Calculated properties

Ru_3 on TiN(111) with the next N plane completely substituted by O, lowest-energy geometry found, no chemical reaction with the support by r2SCAN+rVV10 (remark: this method missed its lab check; its magnetic state differs between methods; an idealized termination) => binding energy per atom against isolated adatoms (positive if bound) 0.37 eV, energy per atom relative to the bulk metal 3.41 eV, binding energy per atom against free atoms (positive if bound) 3.26 eV
2-atom Al nanocluster on the Si(100)-(2×1) surface whose dimer atoms are each terminated by one H, lowest-energy isomer located, incl. any surface reaction by HSE06+D3(BJ)//r2SCAN+rVV10 (remark: the same calculation in r2SCAN+rVV10 missed its lab check; it reacts with the surface, and a lower structure may well be missing) => binding energy per atom against isolated adatoms (positive if bound) 0.76 eV, binding energy per atom against free atoms (positive if bound) 2.08 eV
supported Sb cluster of 6 atoms on α-SiO$_2$(101) (cristobalite) with 4.9 single SiOH/nm², lowest-energy geometry found, no chemical reaction with the support by HSE06+D3(BJ)//r2SCAN+rVV10 (remark: the same calculation in r2SCAN+rVV10 missed its lab check) => binding energy per atom against isolated adatoms (positive if bound) 2.13 eV, binding energy per atom against free atoms (positive if bound) 2.43 eV, energy to split into adsorbed clusters of 4 and 2 atoms 1.36 eV